* Pt₂Si (space group I4/mmm), off-center O_Pt: r2SCAN meta-GGA (remark: not checked against measurements) ΔE_f relative to the most stable O site (Pt-rich limit set by E_f = 0 for a native defect) 0.00 eV, ΔE_f relative to the most stable O site (Si-rich limit set by E_f = 0 for a native defect) 0.00 eV, formation energy relative to the most stable O site, at the midpoint of the chemical potential range 0.00 eV
* amorphous phase of In-Ga-Zn-O with 1:2:1 cation stoichiometry, O atom (bonded to 1 In, 1 Ga and 1 Zn; 3.43 Å from the defect) at an O vacancy holding one H (charge -1; as H on metal; the missing O was bonded to 2 In and 1 Ga; nearest metals Ga at 1.6 Å, In at 1.9 Å, In at 2.3 Å, In at 3.2 Å and Zn at 3.3 Å): r2SCAN meta-GGA (remark: not checked against measurements; a learned potential made the glass; metals trap two of the electrons, and in HSE06 such forms are almost never as stable as charge +1; without the cell's charged background, about 0.2 eV higher per unit of positive charge; with the core hole its sign may differ) O 1s BE shift (initial state only) vs. mean O BE of the defect-free film -0.01 eV, initial-state O 1s core-level shift (CLS) from the same atom's binding energy in the pristine structure -0.01 eV
* rock salt Al0.83Sc0.17N with compensating vacancies on 2.08% of the cation sites and compensating vacancies on 2.08% of the N sites, cell and ions relaxed to zero stress, single Al₃₉Sc₈N₄₇ SQS cell: r²SCAN+rVV10 unit-cell dimension a 4.135 angstrom
* (0001) surface of fluorinated α-Al₂O₃, 15.3 F atoms/nm², ligand transfer F* + AlCl(CH3)2 → Cl* + AlF(CH3)2, which hands Cl to a top Al atom (originally bonded to 3 O and 3 F; already with 2 Cl in place of as many F), 1.37 nm² surface cell: HSE06-D3(BJ)//r²SCAN+rVV10 (remark: not checked against measurements; a surface atom is also pulled from its site) reaction energy from the separated reactants to the adsorbed products, before desorption 0.14 eV
* an isolated pair of neutral Al and Ti atoms, lowest electronic state found, relative to the separate atoms: scalar-relativistic Hartree-Fock (remark: not checked against measurements) potential energy of interaction with the atoms 1.6 Å apart 8.366 eV, potential energy of interaction with the atoms 1.8 Å apart 4.206 eV, potential energy of interaction with the atoms 2 Å apart 1.967 eV, potential energy of interaction with the atoms 2.2 Å apart 0.786 eV
* single-atom Sn on a free-standing graphene monolayer with a C divacancy: r²SCAN+rVV10 (remark: this method missed its lab check) adsorption energy at the most stable site, relative to the isolated atom (positive = bound) 3.98 eV, most favorable site energy measured from bulk tin -0.59 eV, ΔE_min (ref. adatom on pristine sheet) -3.52 eV
* amorphous phase of In-Ga-Zn-O with 1:1:4 cation stoichiometry, random O atom, without defects: r²SCAN with a full core hole (remark: such values missed their lab check; a learned potential made the glass) 1σ width of the distribution of O K-edge spectral centroids over 32 absorbing sites 0.29 eV, centre of gravity of the oxygen K-edge absorption spectrum in the range 528–548 eV (broadened by 1 eV, calibrated to the experimental ZnO peak), mean for the 6 sites with 1 Ga and 2 Zn nearest neighbours 538.62 eV, centre of gravity of the oxygen K-edge absorption spectrum in the range 528–548 eV (broadened by 1 eV, calibrated to the experimental ZnO peak), mean for the 4 sites with 1 Ga and 3 Zn nearest neighbours 538.79 eV, 4-site mean of the normalised first moment M_1/M_0 of the O K-edge XAS for absorbers bonded to 1 In, 1 Ga and 1 Zn (528–548 eV integration window, 1 eV broadening, calibrated against the measured ZnO peak) 538.51 eV, centre of gravity of the oxygen K-edge absorption spectrum in the range 528–548 eV (broadened by 1 eV, calibrated to the experimental ZnO peak), mean for the 4 sites with 1 In and 3 Zn nearest neighbours 538.60 eV, center of gravity of the O K-edge absorption from 528 to 548 eV (mean of the 4 sites coordinated to 4 Zn, 1 eV broadening, energy scale calibrated to the measured ZnO peak) 538.69 eV
* TiCl₄ adsorbed on monolayer MoSe₂ (freestanding), undissociated, 0.66 molecules/nm²: rev-vdW-DF2//r²SCAN+rVV10 (remark: not checked against measurements) adsorption energy, defined as E(adsorbate/surface) − E(surface) − E(free adsorbate) -0.39 eV